{"formula": "anti-CdI2-type dititanium oxide", "case": "Nb incorporated on the Ti sublattice, 1 of 18 replaced", "xc": "DFT (LDA)", "remark": "doubtful: it includes the strain energy of another functional's geometry", "ΔE_sub [eV]": 1.14}
{"formula": "Br6CsLi2Y", "sg": "P1, no. 1", "case": "Zn incorporated on the Li sublattice (site 2 of 2), 1 of 6 replaced", "xc": "DFT (LDA)", "remark": "doubtful: it includes the strain energy of another functional's geometry", "ΔE_sub [eV]": 3.81}
{"formula": "CaAl2SiO6", "sg": "Cc", "case": "Ge substituting for Al (4-fold site), 1 in 8", "xc": "DFT-PBEsol", "ΔE_sub [eV]": 5.17}
{"formula": "BiB2O4F", "sg": "P32", "case": "Zn substituting for B (next to 1 F and 3 O), 1 in 6", "xc": "AM05", "remark": "doubtful: it includes the strain energy of another functional's geometry", "ΔE_sub [eV]": 5.19}
{"formula": "CoSiTi", "sg": "P31m, no. 157", "case": "Rh incorporated on the Ti sublattice, 1 of 9 replaced", "xc": "DFT-PBEsol", "ΔE_sub [eV]": 0.47}
{"formula": "ordered K0.5Na0.5NbO3", "sg": "Pm, no. 6", "case": "Sr incorporated on the K sublattice, 1 of 4 replaced", "xc": "DFT (LDA)", "remark": "doubtful: it includes the strain energy of another functional's geometry", "ΔE_sub [eV]": -2.88}
{"formula": "Ti3Ag3S8", "sg": "R-3m", "case": "Nb substituting for Ti, 1 in 6", "xc": "PET-MAD-S 1.6 (machine-learned potential)", "ΔE_sub [eV]": 0.92}
{"formula": "CuMg4Y", "sg": "Cmmm, no. 65", "case": "Pb incorporated on the Mg sublattice (site 2 of 6), 1 of 32 replaced", "xc": "DFT-HSE06", "ΔE_sub [eV]": -0.77}
{"formula": "InPtV6", "sg": "Pm-3, no. 200", "case": "Au incorporated on the Pt sublattice, 1 of 4 replaced", "xc": "DFT-HSE06", "ΔE_sub [eV]": 1.84}
{"formula": "Ta2MoAlN2", "sg": "P4/nmm", "case": "Fe substituting for Al, 1 in 8", "xc": "DFT-HSE06", "remark": "doubtful", "ΔE_sub [eV]": 0.21}
{"formula": "Au4CaMgY2", "sg": "R-3m, no. 166", "case": "Zr incorporated on the Ca sublattice, 1 of 4 replaced", "xc": "DFT-r2SCAN", "ΔE_sub [eV]": 0.54}
{"formula": "AgAl3Cu", "sg": "P-3m1, no. 164", "case": "In incorporated on the Ag sublattice, 1 of 8 replaced", "xc": "DFT-HSE06", "ΔE_sub [eV]": 1.59}